Simulation summary

compound  symmetry  case  functional  remark  result
4H-SiC  P63mc  W on Si's site, 4H polytype, charge +1, spin 1/2, on the quasi-cubic site of Si, about Cs symmetry, nucleus: Si with 4 C at 1.88 to 1.89 Å, 3.18 Å from the atom with the most spin  r2SCAN on HSE06 geometries  the isotropic part lacks core polarization  ²⁹Si isotropic hyperfine coupling constant -66.0 MHz; ²⁹Si dipolar hyperfine coupling T (A∥ = a$_{iso}$ + 2T) -4.31 MHz
Sc$_2$Os$_5$B$_4$  Pbam  r2SCAN cell and atomic positions, with b > a > c  r2SCAN + Boltzmann transport with a constant relaxation time  this method missed its lab check on Hall coefficients for a constant mean free path; so anisotropic that a polycrystal's value can lie far from the mean  weak-field ordinary Hall coefficient at 295 K with the magnetic field along the a axis 5.59 ×10⁻¹⁰ m³/C; ordinary Hall effect (OHE) coefficient in a weak b-axis magnetic field at 295 K (negative for electrons) -31.7 ×10⁻¹⁰ m³/C; ordinary Hall resistivity per unit field ρ$_H$/B at 295 K for weak B along c (negative for electron-like conduction) -13.7 ×10⁻¹⁰ m³/C; 295 K ordinary Hall coeff. (low field, avg. over directions, − for electrons, + for holes) -13.2 ×10⁻¹⁰ m³/C
methylated amorphous SiO$_2$ with 2.8 Si-CH$_3$/nm² and 1.4 OH/nm² (model of SiOCH)  -  reaction O-H* + B2H6 → O-BH2* + BH3* + H2 (with further changes of bonds), lateral cell area: 1.45 nm²  ωB97M-V//r2SCAN+rVV10 with a CCSD(T) cluster correction  not checked against measurements; one patch of a glass that a learned potential made; other bonds change too; the slab may have a lower form  reaction energy with the products still adsorbed, referenced to the separated reactants 0.05 eV; overall energy change of reaction from isolated reactants to isolated products 0.21 eV; energy of desorption of the volatile product 0.16 eV
CH$_3$ adsorbed on Rh(111)  -  simulation cell of 1.01 nm² in the surface plane  rev-vdW-DF2  -  Φ(θ = 1.0 nm⁻²) 5.04 eV; average QTAIM (Bader) charge per adsorbate at 1.0 nm⁻² -0.19 e; Φ(θ = 3.0 nm⁻²) 4.38 eV; average QTAIM (Bader) charge per adsorbate at 3.0 nm⁻² -0.22 e; Φ(θ = 6.0 nm⁻²) 4.39 eV; average QTAIM (Bader) charge per adsorbate at 6.0 nm⁻² -0.20 e
a-InGaO (In:Ga = 1:2)  -  O atom (bonded to 3 Ga at 1.84 to 2.07 Å), no defects, quench #1  HSE06 on r2SCAN geometries  such values missed their lab check; a learned potential made the glass  ¹⁷O quadrupolar coupling constant C_Q -5.96 MHz
slab model of the monoclinic HfO$_2$ (-101) surface (P21/c, free-standing, 8 cation layers)  -  double-sided HF adsorption, 3 per side per 35 Å² cell  r2SCAN+rVV10  not checked against measurements; sensitive to the arrangement of H; the k-mesh can miss a band edge  ionisation energy I (mean of top and bottom faces) 8.05 eV; χ (mean of both faces) 3.39 eV; calculated band gap (counting any surface states) 4.66 eV
the reaction Al(N(CH3)2)(CH3)* → Al(CH3)* + N(CH3)2* on Mo(110)  -  -  optB88-vdW//rev-vdW-DF2  the same calculation in rev-vdW-DF2 missed its lab check  forward activation barrier from the adsorbed reactant 0.31 eV
Mo native oxide, modeled as a-MoO$_3$ with 4.1 OH/nm²  -  reaction C6H11O* + H* → C6H12O at a full inhibitor layer of 3-hexyne (bound by hexyne + H* → C6H11*; 2.7 per nm²), lateral cell area: 1.46 nm²  transition-state theory on rev-vdW-DF2//r2SCAN+rVV10  r2SCAN+rVV10 missed its lab check on layers' densities and losses; one patch of a glass that a learned potential made; the reference surface relaxed to a lower form  Arrhenius activation energy in the forward direction at 250 °C 1.10 eV; 250 °C rate constant in the forward direction, as log10(k/s⁻¹) 2.3; log10 of the reverse rate constant in s⁻¹ at 250 °C 10.0; E$_A$ (Arrhenius) for volatile product desorption at 250 °C 1.56 eV; log10 of the rate coefficient for desorption of the gaseous product in s⁻¹ at 250 °C 3.8